Calculated properties

| compound | symmetry | system | method | remark | highest zone-center phonon [cm⁻¹] |
|---|---|---|---|---|---|
| PtS | P42/mmc | - | GFN1-xTB (tight binding) | doubtful: it relaxed to a cell whose proportions differ from the given one's by over 8%; without LO-TO splitting | 370 |
| trigonal Mo2Cu | P-3m1 | - | MACE-MPA-0 (machine-learned potential) | without LO-TO splitting | 216 |
| tetragonal MoCSi | I4mm | - | PET-OMat-S (machine-learned potential) | without LO-TO splitting | 435 |
| Li2NbBiO6 | R-3 | -2% biaxial strain in the (11-20) plane | PBEsol | without LO-TO splitting | 774 |